Computed values

Formula  System  Functional  Remark  Result
a-GaZnO (Ga:Zn = 1:5)  Zn atom (bonded to 4 O; 2.95 Å from the defect) at interstitial H (charge -1; as H on metal; nearest metals Zn at 1.7 Å, Zn at 1.8 Å, Zn at 2.9 Å, Zn at 3.0 Å and Ga at 3.1 Å)  LAK on r2SCAN geometries  such values missed their lab check; a learned potential made the glass; usually not the lowest form at this charge  QCC C_Q for Zn-67 -21.7 MHz
amorphous Ga-Zn oxide (Ga:Zn = 1:2)  Zn atom (bonded to 3 O and 1 H; to 4 O without the defect; 1.70 Å from the defect) at an O vacancy holding one H (charge -1; as H on metal; the missing O was bonded to 4 Zn; nearest metals Zn at 1.7 Å, Zn at 2.0 Å, Zn at 2.3 Å, Zn at 2.7 Å and Zn at 3.3 Å)  HSE06 on r2SCAN geometries  such values missed their lab check; a learned potential made the glass; it may ionize in a larger cell; metals trap two of the electrons, and in HSE06 such forms are almost never as stable as charge +1; includes a lasting rearrangement of the glass  QCC C_Q for Zn-67 22.4 MHz
amorphous In-Zn oxide (In:Zn = 1:5)  Zn atom (bonded to 4 O; 2.95 Å from the defect) at an O vacancy holding one H (charge +1; as H on metal; the missing O was bonded to 2 In and 1 Zn; nearest metals Zn at 2.0 Å, In at 2.1 Å, In at 2.5 Å, Zn at 2.8 Å and Zn at 3.2 Å)  LAK on r2SCAN geometries  such values missed their lab check; a learned potential made the glass  QCC C_Q for Zn-67 35.7 MHz
a-GaZnO (Ga:Zn = 1:1)  Zn atom (bonded to 4 O at 1.91 to 2.07 Å), melt-quench model no. 5, without defects  r²SCAN  such values missed their lab check; a learned potential made the glass  QCC C_Q for Zn-67 -22.7 MHz; EFG asymmetry parameter η 0.63
a-InZnO (In:Zn = 1:2)  Zn atom (bonded to 5 O; 3.86 Å from the defect) at interstitial H (charge -1; as a hydroxyl; nearest metals Zn at 2.2 Å, In at 2.5 Å, Zn at 2.5 Å, Zn at 2.6 Å and Zn at 2.7 Å)  r²SCAN  such values missed their lab check; a learned potential made the glass; it may ionize in a larger cell; metals trap two of the electrons, and in HSE06 such forms are almost never as stable as charge +1; includes a lasting rearrangement of the glass  QCC C_Q for Zn-67 7.7 MHz; EFG asymmetry parameter η 0.64
a-InGaZnO (In:Ga:Zn = 1:3:6)  Zn atom (bonded to 5 O; 3.44 Å from the defect) at interstitial H (charge -1; as H on metal; nearest metals Zn at 1.6 Å, In at 2.2 Å, Zn at 2.6 Å, Ga at 2.7 Å and Ga at 3.1 Å)  r²SCAN  such values missed their lab check; a learned potential made the glass; usually not the lowest form at this charge; includes a lasting rearrangement of the glass  QCC C_Q for Zn-67 12.4 MHz; EFG asymmetry parameter η 0.24